DFT results

Within r2SCAN, Ag7O8(NO3) in Fmm2 is found to have an ε″ (interband, 0.5 eV) of 9.4, an ε″ (interband, 0.75 eV) of 5.6, an ε″ (interband, 1 eV) of 14, an ε″ (interband, 1.25 eV) of 9.0, an ε″ (interband, 1.5 eV) of 8.3 and an ε″ (interband, 2 eV) of 9.1. Ca2Pt3InSi4 in P-4m2 was studied in r2SCAN, where its ε″ (interband, 3 eV) equals 11 and its ε″ (interband, 5 eV) equals 7.7. CoMnP in Pnma, no. 62 was studied in r2SCAN, where its ε″ (interband, 0.5 eV) equals 28, its ε″ (interband, 0.75 eV) equals 31, its ε″ (interband, 1 eV) equals 32, its ε″ (interband, 1.25 eV) equals 36, its ε″ (interband, 1.5 eV) equals 31 and its ε″ (interband, 2 eV) equals 22. Sr2Pd3Sb2As in Immm was studied in r2SCAN, where its ε″ (interband, 3 eV) equals 9.4 and its ε″ (interband, 5 eV) equals 5.9. Within r2SCAN, Y2Zn5In in Cmcm is found to have an ε″ (interband, 3 eV) of 13 and an ε″ (interband, 5 eV) of 7.3. Within r2SCAN, AlCuLa in Pnma, no. 62 is found to have an ε″ (interband, 0.5 eV) of 70, an ε″ (interband, 0.75 eV) of 40, an ε″ (interband, 1 eV) of 30, an ε″ (interband, 1.25 eV) of 26, an ε″ (interband, 1.5 eV) of 25 and an ε″ (interband, 2 eV) of 23. Sc5MgCu4 in P4/mmm was studied in r2SCAN, where its ε″ (interband, 3 eV) equals 7.5 and its ε″ (interband, 5 eV) equals 7.1. Within r2SCAN, Ni5Mg4Sb4 in R3m, no. 160 is found to have an ε″ (interband, 3 eV) of 17 and an ε″ (interband, 5 eV) of 9.4. PdZrSc2O in P4/mmm, no. 123 was studied in r2SCAN, where its ε″ (interband, 0.5 eV) equals 38, its ε″ (interband, 0.75 eV) equals 30, its ε″ (interband, 1 eV) equals 27, its ε″ (interband, 1.25 eV) equals 20, its ε″ (interband, 1.5 eV) equals 18 and its ε″ (interband, 2 eV) equals 16. Within r2SCAN, Cu4Sc3Ge4 in Immm, no. 71 is found to have an ε″ (interband, 0.5 eV) of 42, an ε″ (interband, 0.75 eV) of 20, an ε″ (interband, 1 eV) of 18, an ε″ (interband, 1.25 eV) of 17, an ε″ (interband, 1.5 eV) of 19 and an ε″ (interband, 2 eV) of 22. Within r2SCAN, YTi2Ru3 in P4/mmm is found to have an ε″ (interband, 3 eV) of 26 and an ε″ (interband, 5 eV) of 12. NbZrSi in P4/nmm, no. 129 was studied in r2SCAN, where its ε″ (interband, 3 eV) equals 19 and its ε″ (interband, 5 eV) equals 8.5. YCu3Ga2 in P63/mmc was studied in r2SCAN, where its ε″ (interband, 0.5 eV) equals 58, its ε″ (interband, 0.75 eV) equals 54, its ε″ (interband, 1 eV) equals 34, its ε″ (interband, 1.25 eV) equals 24, its ε″ (interband, 1.5 eV) equals 17 and its ε″ (interband, 2 eV) equals 13. NiCa2C2 in C2/c, no. 15 was studied in r2SCAN, where its ε″ (interband, 0.5 eV) equals 26, its ε″ (interband, 0.75 eV) equals 13, its ε″ (interband, 1 eV) equals 6.7, its ε″ (interband, 1.25 eV) equals 4.9, its ε″ (interband, 1.5 eV) equals 2.9 and its ε″ (interband, 2 eV) equals 3.7. Within r2SCAN, CsTaNiS3 in P21/m is found to have an ε″ (interband, 0.5 eV) of 14, an ε″ (interband, 0.75 eV) of 4.3, an ε″ (interband, 1 eV) of 3.7, an ε″ (interband, 1.25 eV) of 3.2, an ε″ (interband, 1.5 eV) of 3.0 and an ε″ (interband, 2 eV) of 4.7. Within r2SCAN, SnMgY2N in P4/mmm, no. 123 is found to have an ε″ (interband, 3 eV) of 11 and an ε″ (interband, 5 eV) of 7.0. Within r2SCAN, Ba2Pd4Si3 in Cmce is found to have an ε″ (interband, 3 eV) of 8.7 and an ε″ (interband, 5 eV) of 7.7. Pt6PdMo in P4/mmm, no. 123 was studied in r2SCAN, where its ε″ (interband, 3 eV) equals 17 and its ε″ (interband, 5 eV) equals 5.5. InTlRh2Li4 in P-4m2, no. 115 was studied in r2SCAN, where its ε″ (interband, 0.5 eV) equals 37, its ε″ (interband, 0.75 eV) equals 45, its ε″ (interband, 1 eV) equals 27, its ε″ (interband, 1.25 eV) equals 16, its ε″ (interband, 1.5 eV) equals 17 and its ε″ (interband, 2 eV) equals 11. Within r2SCAN, Zn2Au3Cu in Cmmm, no. 65 is found to have an ε″ (interband, 0.5 eV) of 45, an ε″ (interband, 0.75 eV) of 26, an ε″ (interband, 1 eV) of 8.7, an ε″ (interband, 1.25 eV) of 4.4, an ε″ (interband, 1.5 eV) of 2.7 and an ε″ (interband, 2 eV) of 2.4. Within r2SCAN, Al3NiTi2 in P6_3/mmc, no. 194 is found to have an ε″ (interband, 0.5 eV) of 58, an ε″ (interband, 0.75 eV) of 51, an ε″ (interband, 1 eV) of 33, an ε″ (interband, 1.25 eV) of 25, an ε″ (interband, 1.5 eV) of 26 and an ε″ (interband, 2 eV) of 21. Within r2SCAN, Zn3Pd2Y3 in P-62m, no. 189 is found to have an ε″ (interband, 0.5 eV) of 104, an ε″ (interband, 0.75 eV) of 73, an ε″ (interband, 1 eV) of 42, an ε″ (interband, 1.25 eV) of 29, an ε″ (interband, 1.5 eV) of 18 and an ε″ (interband, 2 eV) of 12. Within r2SCAN, Ti6Ge2As in P-62m, no. 189 is found to have an ε″ (interband, 0.5 eV) of 58, an ε″ (interband, 0.75 eV) of 41, an ε″ (interband, 1 eV) of 36, an ε″ (interband, 1.25 eV) of 44, an ε″ (interband, 1.5 eV) of 36 and an ε″ (interband, 2 eV) of 16. AuRhNbTa in P4mm, no. 99 was studied in r2SCAN, where its ε″ (interband, 0.5 eV) equals 47, its ε″ (interband, 0.75 eV) equals 42, its ε″ (interband, 1 eV) equals 38, its ε″ (interband, 1.25 eV) equals 32, its ε″ (interband, 1.5 eV) equals 23 and its ε″ (interband, 2 eV) equals 24.